a-InGaZnO4 (6.9 OH/nm²), loss peak (mostly the O-H stretch of hydrogen-bonded OH bonded to two Zn) in the infrared difference spectrum (after less before, reacting groups only, field normal to the surface, 20 cm-1 line width) of the step O-H* + O-SiH2(NEt2)* → (O)2SiH2* + HNEt2 (earlier: SiH2(NEt2)2 binds at O-H and loses NEt2 as HNEt2), 1.2 nm² per periodic cell
functional: r²SCAN+rVV10
remark: not checked against measurements; one small patch, and a learned potential made the glass; the product may have lower forms
lost infrared intensity, normalised to one cell and quoted for a single line of matching height: 23 km/mol

bare Ir(111), loss peak (mostly the symmetric B-F stretch of F bonded to B) in the infrared difference spectrum (after less before, reacting groups only, field normal to the surface, 20 cm-1 line width) of the step F* + BF2* → BF3 (earlier: BF3 dissociates at its bond to F), 1.0 nm² cell
functional: r²SCAN+rVV10
remark: not checked against measurements; the product may have lower forms
lost infrared intensity, normalised to one cell and quoted for a single line of matching height: 170 km/mol

α-cristobalite SiO2(101) with a single-silanol density of 4.9 nm⁻², loss peak (mostly the O-H stretch of weakly hydrogen-bonded OH bonded to Si; the lower in wavenumber of 2 such) in the infrared difference spectrum (after less before, reacting groups only, field normal to the surface, 20 cm-1 line width) of the step Ru(chd)(CO)3 → Ru(chd)(CO)2* + CO (chd = 1,3-cyclohexadiene), 1.6 nm² per periodic cell
functional: r²SCAN+rVV10
remark: not checked against measurements; the product may have lower forms
lost infrared intensity, normalised to one cell and quoted for a single line of matching height: 18 km/mol